According to PBEsol, a neutral Hf vacancy in HfTiO4 in P-421m (24-atom cell, from the pure elements) has a formation energy of 16.52 eV.

At the PBE level, a neutral Te vacancy (next to 3 Cd and 1 Hg) in Cd2HgSeTe2 in P3m1 (24-atom cell, from the pure elements) shows a formation energy of 1.34 eV.

At the LDA level, a neutral C-on-N antisite in NbWCN in Pmm2 (32-atom cell, from the pure elements) (remark: doubtful: it includes the strain energy of another functional's geometry) shows a formation energy of 1.82 eV.

According to r²SCAN, a neutral gallium vacancy (VGa) (site 2 of 3) in InGa3Al2Sb6 in P3m1 (36-atom host supercell, chemical potentials taken from the elemental phases) (remark: doubtful) has a formation energy of 2.50 eV.

At the PBEsol level, a neutral single vacancy (VSe) in Se in P3121 (27-atom host supercell, chemical potentials taken from the elemental phases) shows a formation energy of 1.21 eV.

According to MACE-MPA-0 (machine-learned potential), a neutral S vacancy in Pt3Bi2S2 in I213 (28-atom cell, from the pure elements) has a formation energy of 2.09 eV.

According to PBEsol, a neutral Rb vacancy in vacancy-ordered double perovskite Rb2PtCl6 in Fm-3m (36-atom cell, from the pure elements) has a formation energy of 5.27 eV.

According to MACE-MPA-0 (machine-learned potential), a neutral indium vacancy (VIn) (site 2 of 5) in ordered InP0.4As0.2Sb0.4 in P1 (30-atom host supercell, chemical potentials taken from the elemental phases) has a formation energy of 2.10 eV.

At the MACE-MPA-0 (machine-learned potential) level, a neutral hafnium vacancy (VHf) in HfTe2 in P-3m1 (supercell of 27 atoms, under hafnium-rich conditions) (remark: doubtful: it includes the strain energy of another functional's geometry) shows a formation energy of 3.77 eV.

At the PBE level, a neutral aluminum self-interstitial (Al_i) in InAl5Sb6 in C222 (24-atom host supercell, chemical potentials taken from the elemental phases) (remark: doubtful: it includes the strain energy of another functional's geometry) shows a formation energy of 2.28 eV.

According to vdW-DF-cx, a neutral W-on-Se antisite (next to 3 Mo) in WMoSe4 in P-6m2 (24-atom cell, from the pure elements) (remark: doubtful: it includes the strain energy of another functional's geometry) has a formation energy of 5.80 eV.

At the PBEsol level, a neutral zinc antisite on the tin site (ZnSn) in kesterite Cu2ZnSnS4 (32-atom host supercell, chemical potentials taken from the elemental phases) shows a formation energy of 0.06 eV.

At the MACE-MPA-0 (machine-learned potential) level, a neutral hafnium antisite on the tantalum site (HfTa) in HfTaCN in R3m (28-atom host supercell, chemical potentials taken from the elemental phases) shows a formation energy of -1.13 eV.

According to PBE, a neutral germanium antisite on the silicon site (GeSi) in Si4GeC3 in P-43m (32-atom host supercell, chemical potentials taken from the elemental phases) has a formation energy of 0.77 eV.

At the PBEsol level, a neutral As vacancy (next to 2 Ga and 2 In) in In4Ga3As7 in P1 (28-atom cell, from the pure elements) shows a formation energy of 2.58 eV.

According to optB88-vdW, a neutral chlorine vacancy (VCl) (site 1 of 2) in ordered NaCl0.8Br0.2 in R-3m (30-atom host supercell, chemical potentials taken from the elemental phases) (remark: doubtful: it includes the strain energy of another functional's geometry) has a formation energy of 4.96 eV.